First-principles data

surface obtained by adding 1.5 S atoms per nm² to bare Cu(111), recoil ejection of CuS from the surface, kick along the outward normal to the group CuS as a whole with ligands that it shared with its neighbours, which has 9 Cu-Cu and 2 S-Cu bonds to the surface and whose Cu lies 1.60 Å below the highest atom, 0.66 nm² cell at 0 K, one trajectory after a recoil of 9.019 eV; r2SCAN molecular dynamics; magnetic moment within the CuS's atomic spheres (at 118.97 fs) 0.37 μB; magnetic moment within the CuS's atomic spheres (at 146.37 fs) 0.40 μB; magnetic moment within the CuS's atomic spheres (at 176.28 fs) 0.50 μB